Simulation summary

monoclinic zirconium dioxide, defect pair of Al incorporated on the Zr sublattice and C incorporated on the O sublattice (AlZr–CO), charge 0, spin 1/2, on the O site with 3 Zr at a mean 2.09 Å, about C1 symmetry, nucleus: Zr with 7 O at 2.03 to 2.34 Å, 3.31 Å from the atom with the most spin by r2SCAN on HSE06 geometries (remark: this charge is never the stable one) -> quadrupole coupling eQVzz/h of ⁹¹Zr 28.8 MHz, net spin on the atom (in its Voronoi cell) 0.013 electrons
ordered Hf$_{0.5}$Zr$_{0.5}$O$_{2}$ (Pc), defect pair of W incorporated on the Hf sublattice and an O monovacancy (WHf–VO), polar orthorhombic phase, Hf and Zr in alternate (001) planes, charge 0, spin 1, on the O site with 2 Hf and 2 Zr at a mean 2.19 Å, about C1 symmetry, nucleus: Zr with 7 O at 2.04 to 2.29 Å, 3.46 Å from the atom with the most spin by r2SCAN on HSE06 geometries (remark: not checked against measurements) -> quadrupole coupling eQVzz/h of ⁹¹Zr -20.4 MHz